La4PtTeSe2 (space group P2/m) by r²SCAN+rVV10 -> electrons per atom (filled shells, La 5d) 2.1, band centre from the Fermi level (filled shells, La 5d) -2.78 eV, electrons per atom (filled shells, La 4f) 0.2, band centre from the Fermi level (filled shells, La 4f) -2.58 eV, electrons per atom (filled shells, Pt 5d) 8.9, band centre from the Fermi level (filled shells, Pt 5d) -3.42 eV
monoclinic Cs₆TlSb₃ (space group P2₁/m, No. 11) by r²SCAN+rVV10 -> electrons per atom (filled shells, Cs 5p) 6.0, band centre from the valence band top (filled shells, Cs 5p) -9.78 eV, electrons per atom (filled shells, Tl 6s) 1.4, band centre from the valence band top (filled shells, Tl 6s) -6.36 eV, electrons per atom (filled shells, Tl 6p) 2.0, electrons per atom (filled shells, Sb 5s) 1.7
Sc2MnCo3 (space group P63/mmc) by r2SCAN -> electrons per atom (filled shells, Sc 3d) 2.0, band centre from the Fermi level (filled shells, Sc 3d) -2.00 eV, electrons per atom (filled shells, Mn 3d) 5.8, band centre from the Fermi level (filled shells, Mn 3d) -2.30 eV, electrons per atom (filled shells, Co 3d) 7.8, band centre from the Fermi level (filled shells, Co 3d) -2.59 eV
LaMn4Ge6 (space group Cm) by r2SCAN -> electrons per atom (filled shells, Ge 4s) 1.5, band centre from the Fermi level (filled shells, Ge 4s) -8.61 eV, electrons per atom (filled shells, Ge 4p) 2.8, band centre from the Fermi level (filled shells, Ge 4p) -3.06 eV
trigonal ScCu₂P₂ (space group P3̄m1, No. 164) by r2SCAN -> electrons per atom (filled shells, Sc 3d) 1.9, band centre from the Fermi level (filled shells, Sc 3d) -2.48 eV, electrons per atom (filled shells, Cu 3d) 9.7, band centre from the Fermi level (filled shells, Cu 3d) -3.23 eV, electrons per atom (filled shells, P 3p) 4.2, band centre from the Fermi level (filled shells, P 3p) -3.46 eV
monoclinic La₇RuPt₄ (space group Cm, No. 8) by r2SCAN -> electrons per atom (filled shells, La 5d) 2.1, band centre from the Fermi level (filled shells, La 5d) -2.29 eV, electrons per atom (filled shells, La 4f) 0.2, band centre from the Fermi level (filled shells, La 4f) -2.30 eV, electrons per atom (filled shells, Ru 4d) 7.5, band centre from the Fermi level (filled shells, Ru 4d) -1.94 eV
tetragonal Bi₂CrO₆ (space group P4₂/mnm, No. 136) by r2SCAN -> electrons per atom (filled shells, O 2p) 4.9, band centre from the Fermi level (filled shells, O 2p) -3.82 eV
hexagonal Na₃Ba₂B₆O₁₂F (space group P6₃/m, No. 176) by r2SCAN -> electrons per atom (filled shells, Ba 5p) 5.9, band centre from the valence band top (filled shells, Ba 5p) -9.94 eV, electrons per atom (filled shells, B 2p) 1.1, band centre from the valence band top (filled shells, B 2p) -4.87 eV, electrons per atom (filled shells, O 2p) 5.0, band centre from the valence band top (filled shells, O 2p) -2.83 eV
tetragonal Ni₁₂P₅ (space group I4/m, No. 87) by r2SCAN -> electrons per atom (filled shells, Ni 3d) 8.9, band centre from the Fermi level (filled shells, Ni 3d) -2.51 eV, electrons per atom (filled shells, P 3p) 3.8, band centre from the Fermi level (filled shells, P 3p) -6.11 eV
rhombohedral Rh₂IrPd (space group R3̄m, No. 166) by r2SCAN -> electrons per atom (filled shells, Rh 4d) 8.2, band centre from the Fermi level (filled shells, Rh 4d) -3.02 eV, electrons per atom (filled shells, Ir 5d) 7.8, band centre from the Fermi level (filled shells, Ir 5d) -4.01 eV, electrons per atom (filled shells, Pd 4d) 9.2, band centre from the Fermi level (filled shells, Pd 4d) -3.06 eV
TlSrScBr6 (space group P-31c) by r²SCAN+rVV10 -> electrons per atom (filled shells, Tl 6s) 2.0, band centre from the valence band top (filled shells, Tl 6s) -3.39 eV, electrons per atom (filled shells, Tl 6p) 0.8, electrons per atom (filled shells, Sc 3d) 1.5, electrons per atom (filled shells, Br 4p) 5.5, band centre from the valence band top (filled shells, Br 4p) -1.86 eV
monoclinic Tl₃Bi₂NpSe₆ (space group C2/m, No. 12) by r²SCAN+rVV10 -> electrons per atom (filled shells, Np 6d) 1.9, electrons per atom (filled shells, Np 5f) 4.2, band centre from the valence band top (filled shells, Np 5f) -0.44 eV, electrons per atom (filled shells, Se 4p) 4.5, band centre from the valence band top (filled shells, Se 4p) -2.75 eV
orthorhombic Rb₂LiCaBr₅ (space group Cmc2₁, No. 36) by r²SCAN+rVV10 -> electrons per atom (filled shells, Rb 4p) 6.0, band centre from the valence band top (filled shells, Rb 4p) -8.87 eV, electrons per atom (filled shells, Br 4p) 5.8, band centre from the valence band top (filled shells, Br 4p) -1.06 eV
monoclinic Rb₂KBiBr₆ (space group P2₁/c, No. 14) by r²SCAN+rVV10 -> electrons per atom (filled shells, Bi 6p) 2.0, electrons per atom (filled shells, Br 4p) 5.6, band centre from the valence band top (filled shells, Br 4p) -1.05 eV
tetragonal Cr₃CoPd₁₂ (space group P4/mmm, No. 123) by r2SCAN -> electrons per atom (filled shells, Cr 3d) 4.8, band centre from the Fermi level (filled shells, Cr 3d) -1.84 eV, electrons per atom (filled shells, Co 3d) 7.5, band centre from the Fermi level (filled shells, Co 3d) -2.69 eV, electrons per atom (filled shells, Pd 4d) 9.3, band centre from the Fermi level (filled shells, Pd 4d) -2.81 eV
tetragonal Sc₄Mg₃Pt (space group P4/mmm, No. 123) by r2SCAN -> electrons per atom (filled shells, Sc 3d) 2.0, band centre from the Fermi level (filled shells, Sc 3d) -1.31 eV, electrons per atom (filled shells, Pt 5d) 9.0, band centre from the Fermi level (filled shells, Pt 5d) -3.74 eV
PdPtB (space group Fdd2) by r2SCAN -> electrons per atom (filled shells, Pd 4d) 9.2, band centre from the Fermi level (filled shells, Pd 4d) -3.16 eV, electrons per atom (filled shells, Pt 5d) 8.8, band centre from the Fermi level (filled shells, Pt 5d) -4.64 eV, electrons per atom (filled shells, B 2p) 2.4, band centre from the Fermi level (filled shells, B 2p) -5.44 eV
triclinic HgB₄O₆F₂ (space group P1̄, No. 2) by r2SCAN -> electrons per atom (filled shells, Hg 5d) 9.9, band centre from the valence band top (filled shells, Hg 5d) -4.26 eV, electrons per atom (filled shells, B 2p) 1.0, band centre from the valence band top (filled shells, B 2p) -5.17 eV, electrons per atom (filled shells, O 2p) 4.9, band centre from the valence band top (filled shells, O 2p) -3.11 eV
tetragonal Pt₆GaAl (space group P4/mmm, No. 123) by r2SCAN -> electrons per atom (filled shells, Al 3p) 2.1, band centre from the Fermi level (filled shells, Al 3p) -5.06 eV
monoclinic Ta₂O₃(TeO₃)₂ (space group P2₁/c, No. 14) by r2SCAN -> electrons per atom (filled shells, Ta 5d) 2.3, band centre from the valence band top (filled shells, Ta 5d) -3.67 eV, electrons per atom (filled shells, Te 5s) 1.3, band centre from the valence band top (filled shells, Te 5s) -7.59 eV, electrons per atom (filled shells, Te 5p) 1.8, band centre from the valence band top (filled shells, Te 5p) -3.87 eV
trigonal K₂TcF₆ (space group P3̄m1, No. 164) by r2SCAN -> electrons per atom (filled shells, K 3p) 6.0, band centre from the valence band top (filled shells, K 3p) -11.73 eV, electrons per atom (filled shells, Tc 4d) 4.5, band centre from the valence band top (filled shells, Tc 4d) -3.26 eV, electrons per atom (filled shells, F 2p) 5.6, band centre from the valence band top (filled shells, F 2p) -3.97 eV
rhombohedral RbSmTe₂ (space group R3̄m, No. 166) by r²SCAN+rVV10 -> electrons per atom (filled shells, Rb 4p) 6.0, band centre from the valence band top (filled shells, Rb 4p) -11.08 eV, electrons per atom (filled shells, Sm 5d) 1.8, electrons per atom (filled shells, Te 5s) 1.7, band centre from the valence band top (filled shells, Te 5s) -9.95 eV, electrons per atom (filled shells, Te 5p) 4.8
TlTe2O6 (space group Fd-3m) by r2SCAN -> electrons per atom (filled shells, Te 5p) 1.2, band centre from the Fermi level (filled shells, Te 5p) -8.10 eV, electrons per atom (filled shells, O 2p) 4.8, band centre from the Fermi level (filled shells, O 2p) -4.87 eV
Yb2MgRuO6 (space group R-3) by r2SCAN -> electrons per atom (filled shells, O 2p) 5.0, band centre from the valence band top (filled shells, O 2p) -3.94 eV